According to DFT-HSE06, Cd3 Se4 Zn1 [P-43m] has a calculated largest eigenvalue gap in the neighborhood of the Fermi level of 1.663 eV and a calculated E_LUMO − E_HOMO of 1.663 eV.
According to GAM, a Ge2 Pt1 Ti6(10-10) slab [P-62m] (thickness t = 18.6 Å) (remark: doubtful: it includes the strain energy of another functional's geometry) has a surface energy of 2.44 J m⁻².
According to DFT-HSE06, a Mo6 V1 W5(001) slab [Immm] (thickness t = 6.6 Å) has an electron work function of 4.87 eV.
According to DFT-PBEsol, titanium on the tantalum site (Ti_Ta) (next to 12 Co, 1 Ta and 3 W) in Co8 Ta3 W1 [P3m1] (on 1 of 9 sublattice sites) has a density of states within about 0.4 eV of the Fermi energy of 1.454 states/eV per atom.
According to PET-OMAD-S (machine-learned potential), a neutral vacancy on the calcium sublattice (V_Ca) in Ag3 As2 Ca3 Sb1 [P31m] (27-atom host supercell, chemical potentials taken from the elemental phases) has a defect formation enthalpy ΔH_f of 3.17 eV.
At the DFT-PBEsol level, an Au4 La1(001) slab [I4/mmm] (thickness t = 4.8 Å) (remark: doubtful) shows a density of states within about 0.2 eV of the Fermi energy of 0.520 states/eV per atom.
According to MACE-MPA-0 (machine-learned potential), P substituting for O (site 1 of 2) in MgY2HfO6 [R3] (1 in 24) has a substitutional energy of 7.29 eV.
According to DFT-r2SCAN, IrP2 [P21/c] has a volume of 15.3 Å3/atom.
According to OFR2, Al1 Ca2 Cu1 Zn2 [Cmcm] has a calculated E_g of 0.00 eV.
According to rMS-RPBEl, Ca3Mg4 [P63/m] (remark: doubtful: it includes the strain energy of another functional's geometry) has a formation energy from the elements of 0.01 eV per atom.
At the DFT-r2SCAN level, a Cu1 Sb2 Sn1(110) slab [I-42d] (thickness t = 6.5 Å) (remark: doubtful) shows a density of states within about 0.2 eV of the Fermi energy of 0.572 states/eV per atom.
At the DFT-PBEsol level, a neutral Fe vacancy (site 2 of 3) in Fe2Ge3 [P-4c2] (40-atom cell, Ge-rich) shows a defect formation enthalpy ΔH_f of 1.24 eV.
According to vdW-DF, an Ir1 Y8 Zn2(110) slab [C2/m] (thickness t = 9.6 Å) has an electron work function of 2.21 eV.
At the BLYP level, copper on the magnesium site (Cu_Mg) in Ag1 Au1 Mg2 [P4/mmm] (on 1 of 16 sublattice sites) shows a density of states within about 0.4 eV of the Fermi energy of 0.273 states/eV per atom.
At the HSEsol level, the (100) surface of ThZn4 [I4/mmm] (8.4 Å film) (remark: doubtful: it includes the strain energy of another functional's geometry) shows a surface energy of 1.56 J m⁻².
At the DFT (LDA) level, the (11-20) surface of kotulskite (PdTe) [P63/mmc] (8.3 Å film) (remark: doubtful: it includes the strain energy of another functional's geometry) shows a surface energy of 0.71 J m⁻².
According to DFT-HSE06, a thin (10-10)-oriented layer of Br6 Na1 Rb2 Rh1 (thickness ≈ 13 Å, indices referred to the ordered cell, Cs substituted for the outermost Rb) has a calculated E_g of 3.20 eV.
At the DFT-HSE06 level, the (100) surface of Ca4YSe5 [I4/m] (9.2 Å film) (remark: doubtful: it includes the strain energy of another functional's geometry) shows a surface energy of 0.67 J m⁻².
According to DFT-HSE06, a Pb7 S3 Se4(100) slab [C2/m] (thickness t = 8.6 Å) has a surface energy of 0.36 J m⁻².
According to optB88-vdW, cadmium on the tungsten site (Cd_W) in δ-tungsten mononitride [P-6m2] (on 1 of 18 sublattice sites) has a density of states within about 0.4 eV of the Fermi energy of 0.396 states/eV per atom.
According to DFT-r2SCAN, C1 N3 Nb2 V2 [P3m1] has a cell length a of 2.906 angstrom and a cell length c of 10.64 angstrom.
At the DFT-r2SCAN level, a Co1 Ge1 Nb1(100) slab [Pnma] (thickness t = 9.4 Å) shows an average nearest-neighbor distance of 2.404 angstrom, a slab thickness d between the centres of the outermost atoms of 9.293 angstrom and a minimum interatomic distance of 2.263 angstrom.
At the HISS level, FeOsAl4 [Pmc21] shows a density of states within about 0.4 eV of the Fermi energy of 0.197 states/eV per atom, a spin polarization near E_F of 22.94 % and a largest single-site spin moment (m_max) of 2.597 Bohr magnetons.
According to DFT-r2SCAN, palladium on the rhodium site (Pd_Rh) in Au1 La5 Rh2 [Fmmm] (on 1 of 8 sublattice sites) has a density of states within about 0.4 eV of the Fermi energy of 1.041 states/eV per atom.
At the DFT-r2SCAN level, Sb substituting for Se in Co3Se4 [I41/amd] (1 in 16) shows a cell length a of 6.945 angstrom, a cell length c of 9.847 angstrom, a ⟨d⟩ from the doped site to its 4 NNs of 2.499 angstrom and a volume change per atom of 1.223 %.
According to DFT (LDA), Au2 Sb1 [P63/mmc] has a calculated E_g of 0.00 eV.
At the DFT-PBEsol level, lead on the indium site (Pb_In) in In1 Sn3 [I4/mmm] (on 1 of 8 sublattice sites) (remark: doubtful) shows a density of states within about 0.4 eV of the Fermi energy of 0.472 states/eV per atom.
At the DFT-r2SCAN level, a neutral vacancy on the carbon sublattice (V_C) (site 3 of 4) in C4 Hf5 N2 Zr1 [P3m1] (supercell size: 48 atoms) shows an avg. 1NN radial relaxation around the defect (+ outward, − inward) of 0.065 angstrom and a maximum change in position of a host atom of 0.068 angstrom.
At the BEEF-vdW level, Ag1 Cu7 [P4/mmm] shows a density of states within about 0.2 eV of the Fermi energy of 0.285 states/eV per atom.
At the PET-OMat-S (machine-learned potential) level, Ge1 Ni3 Sc2 [P63/mmc] shows a single-crystal elastic constant C44 of 45.62 GPa, a maximum phonon frequency at Γ (simulation cell) of 312.7 cm^-1, a Hill-averaged Poisson ratio of 0.286, a v_L (polycrystal) of 5.782 km s⁻¹, a v_t (polycrystal) of 3.163 km s⁻¹ and an elastic Debye temperature θ_D of 432.7 K.
According to SevenNet-0 (machine-learned potential), Au1 Cu1 F6 [P21/c] has a volume of 13.6 Å3/atom.
According to DFT-PBEsol, a Ba1 Cu2 P4(010) slab [Fddd] (thickness t = 7.5 Å) has a density of states within about 0.2 eV of the Fermi energy of 0.214 states/eV per atom.